Simulation summary

According to HSE06, Sn2Ge3Si7 (Cm) has a calculated largest gap near E_F of 0.772 eV and a calculated energy of the lowest unoccupied state relative to the highest occupied state of 0.772 eV.